PET-MAD (a learned potential) run on Si hopping along O-Si⁴⁺-O at a Si(111)/SiO2 interface, model A (around 12: Si-O-Si 133° and 130°) finished: formation energy relative to the atom in crystalline Si = 4.69 eV, migration barrier = 0.0876 eV